| Compound | Space group | Functional | Energy of hydrogen adsorption with the Heyd–Scuseria–Ernzerhof (HSE06) functional [eV] | Energy of sulfur adsorption with the Heyd–Scuseria–Ernzerhof (HSE06) functional [eV] | ΔΔE_ads(H − S) from HSE06 hybrid DFT [eV] |
|---|---|---|---|---|---|
| Sn₂Pt₁₅Ta₂Tm(0001) surface | R3̄m | the study of adsorption in HSE06 (starting from r2SCAN's structures) | -0.47 | -0.83 | 0.36 |